Q: What does DFT (r2SCAN) give for monoclinic NaGa2H7 (space group Pc)?
A: The magnetic moment per atom is 0.0 Bohr magnetons per atom.

Q: What does DFT (PBE) give for hexagonal Gd3Zr2B10 (space group P6/mmm)?
A: The calculated VBM–CBM gap is 0.0 eV.

Q: What does DFT (r2SCAN) give for rhombohedral PbHgO2 (space group R-3m)?
A: The V/N is 21 Å^3/atom.

Q: What does DFT (r2SCAN) give for monoclinic CsPtBi (space group P2_1/m) (no spin)?
A: The mass density is 8.13 g/cc, the atomisation energy per atom is 3.27 eV atom⁻¹ and the total DOS at the Fermi energy is 0.21 per eV per atom.

Q: What does DFT (r2SCAN) give for Gd2Fe2SiC (space group Immm)?
A: The largest atomic magnetic moment is 7.05 μ_B, the saturation magnetic polarisation Js is 0.00 T and the modulus of the electron spin polarization P(EF) is 0.0 %.

Q: What does DFT (PBE) give for tetragonal Co2Be (space group I4/mcm)?
A: The formation energy from the elements is -0.1 eV atom⁻¹.

Task: estimate the DFT (r2SCAN) result for rhombohedral GaAlO3 (space group R32).
Answer: V/N 9 Å^3/atom

Q: What does r2SCAN+rVV10 give for half-Heusler TiFeSb (no spin)?
A: The mass density is 7.39 g/cc, the atomisation energy per atom is 4.44 eV atom⁻¹ and the total DOS at the Fermi energy is 2.188 per eV per atom.

Q: What does r2SCAN, on the structure from r2SCAN, of the electrons alone, at long wavelengths give for triclinic AcBC2N2 (space group P-1)?
A: The refractive index n (r2SCAN) is 2.787 and the birefringence Δn (r2SCAN) is 1.531.

Task: estimate the r2SCAN with independent particles and HSE06's gap result for triclinic Sr2WO4F2 (space group P-1) (gap: HSE06, wavelength: 589, thickness: 500).
Answer: IPA optical dielectric constant 3.07

Q: What does DFT (PBE) give for tetragonal NdScSb (space group I4/mmm)?
A: The mass density is 6.25 g/cc, the decomposition energy (negative if stable) is 10 meV per atom and the total DOS at the Fermi energy is 1.18 per eV per atom.

Q: What does hybrid DFT (HSE06) give for orthorhombic NaHSe (space group Ama2)?
A: The calculated VBM–CBM gap is 3.3 eV.